HfTiGa2Sb2 (Imma) by DFT-LDA (remark: doubtful: it includes the strain energy of another functional's geometry) -> formation energy from the elements -0.37 eV atom⁻¹
YSc3C2S2 (P3m1) by r2SCAN meta-GGA -> volume per atom 16.3 Å3/atom
HfNbC2 (Pmmn) by DFT-LDA (remark: doubtful: it includes the strain energy of another functional's geometry) -> formation energy from the elements -0.88 eV atom⁻¹
MgCuPd2 (P4/mmm) by rSCAN (remark: doubtful: it includes the strain energy of another functional's geometry) -> formation energy from the elements -0.49 eV atom⁻¹
Be3HgS3Se (P3m1) by HSE06 hybrid DFT -> formation energy from the elements -0.78 eV atom⁻¹
Ta2TiVSi4 (Pmm2) by PET-OMAD-S (machine-learned potential) -> wavenumber of the lowest-lying optical phonon at the Brillouin zone centre (negative if imaginary) 104.1 cm-1
Cu2TiAs2 (P-3m1) by DFT (PBEsol) -> wavenumber of the lowest-lying optical phonon at the Brillouin zone centre (negative if imaginary) 94.61 cm-1
Ba2Mg3Si (R-3m) by SevenNet-0 (machine-learned potential) -> wavenumber of the lowest-lying optical phonon at the Brillouin zone centre (negative if imaginary) 66.12 cm-1